Simulation summary

[DFT-r2SCAN] Y8Cu5AuZn2 (I4/mmm): volume = 21.5 Å³/atom
[mBEEF] Nb2TaV2Al (C2/m): volume = 15.8 Å³/atom
[DFT-PBEsol] orthorhombic CaCuP2 (Cmcm): volume = 16.9 Å³/atom
[DFT-r2SCAN] tetragonal Ag2BaSn12Sr (I4/mmm): volume = 30.2 Å³/atom
[r²SCAN+SOC] Nb2WSi2 (P4/mbm): volume = 15.3 Å³/atom
[DFT-HSE06] tetragonal In2Se8Zn5 (I-4m2): volume = 25.2 Å³/atom
[DFT-PBEsol] tetragonal FeInSc2 (P4/mmm): volume = 18.0 Å³/atom
[DFT-HSE06] CN (Pnnm): volume = 6.1 Å³/atom
[MEAM (force field)] Mn3Fe (I4/mmm): volume = 12.3 Å³/atom
[DFT-PBEsol] HgZnTe2 (I-42d): volume = 31.0 Å³/atom
[DFT-r2SCAN] TaNb5Al7 (R3m): volume = 16.2 Å³/atom
[DFT-HSE06] Ag2Al2STe3 (C2): volume = 28.2 Å³/atom